Computed values

At the r2SCAN+rVV10 level, Ti3Se3SBr4 (Pm) shows a magnetic moment of 0.00 Bohr magnetons per atom. According to PBE, Sm2TiN3 (P-3m1) (remark: 4f moments left out) has a magnetic moment of 0.00 Bohr magnetons per atom. According to r2SCAN+rVV10, tetragonal ordered Cd$_{0.5}$Zn$_{0.5}$BeTe$_{2}$ (I-42m, #121) has a magnetic moment of 0.00 Bohr magnetons per atom. According to r2SCAN+rVV10, monoclinic gallium zirconium bromide (Ga$_{2}$ZrBr$_{6}$) (P2$_{1}$/c, #14) has a magnetic moment of 0.00 Bohr magnetons per atom. According to PBE, rhombohedral sodium beryllium arsenide (NaBe$_{4}$As$_{3}$) (R-3m, #166) has a magnetic moment of 0.00 Bohr magnetons per atom. At the r2SCAN level, tetragonal sodium copper sulfide (NaCuS) (P4/nmm, #129) shows a magnetic moment of 0.00 Bohr magnetons per atom. At the PBE level, orthorhombic iridium tin boride (Ir$_{2}$SnB$_{2}$) (Fddd, #70) shows a magnetic moment of 0.00 Bohr magnetons per atom. At the r2SCAN+rVV10 level, rhombohedral Sr$_{3}$I$_{2}$Cl$_{4}$ (R-3m, #166) shows a magnetic moment of 0.00 Bohr magnetons per atom. According to r2SCAN, orthorhombic titanium copper phosphide (Ti$_{5}$CuP$_{3}$) (Amm2, #38) has a magnetic moment of 0.00 Bohr magnetons per atom. At the r2SCAN level, tetragonal iron arsenide (Fe$_{5}$As$_{4}$) (P4mm, #99) shows a magnetic moment of 0.00 Bohr magnetons per atom. According to r2SCAN, monoclinic lithium chromium fluoride (Li$_{2}$CrF$_{4}$) (C2/m, #12) has a magnetic moment of 0.00 Bohr magnetons per atom. According to r2SCAN, monoclinic lithium bismuth oxide (Li$_{8}$Bi$_{2}$O$_{7}$) (C2/m, #12) has a magnetic moment of 0.00 Bohr magnetons per atom. According to PBE0, hexagonal barium ytterbium fluoride (BaYb$_{2}$F$_{6}$) (P-62m, #189) has a magnetic moment of 0.00 Bohr magnetons per atom. According to HSE06, tetragonal mercury tungsten oxide (HgWO$_{4}$) (I4$_{1}$/a, #88) has a magnetic moment of 0.00 Bohr magnetons per atom. According to PBE, orthorhombic niobium iridium silicide (NbIrSi) (Pnma, #62) has a magnetic moment of 0.00 Bohr magnetons per atom. At the HSE06 level, tetragonal FeSbO$_{4}$ (P-42$_{1}$m, #113) shows a magnetic moment of 0.00 Bohr magnetons per atom. At the r2SCAN level, hexagonal thorium rhodium germanide (ThRhGe) (P-6m2, #187) shows a magnetic moment of 0.00 Bohr magnetons per atom. According to r2SCAN+U, orthorhombic strontium manganese oxide (Sr$_{4}$Mn$_{3}$O$_{9}$) (Immm, #71) (remark: the magnetic order is undecided) has a magnetic moment of 0.00 Bohr magnetons per atom. According to r2SCAN, ZrTi2TaB6 (Amm2) has a magnetic moment of 0.00 Bohr magnetons per atom. At the r2SCAN+U+rVV10 level, tetragonal copper cobalt iodide (Cu$_{2}$CoI$_{4}$) (I-42m, #121) shows a magnetic moment of 0.00 Bohr magnetons per atom. According to r2SCAN+rVV10, stannite-type SnZnAg$_{2}$S$_{4}$ has a magnetic moment of 0.00 Bohr magnetons per atom. According to r2SCAN, orthorhombic potassium beryllium sulfide (K$_{2}$BeS$_{2}$) (Ibam, #72) has a magnetic moment of 0.00 Bohr magnetons per atom. According to r2SCAN+U, MnOsF7 (P3m1) has a magnetic moment of 0.22 Bohr magnetons per atom. At the r2SCAN level, orthorhombic vanadium chromium silicide (V$_{3}$CrSi$_{8}$) (C222, #21) shows a magnetic moment of 0.00 Bohr magnetons per atom.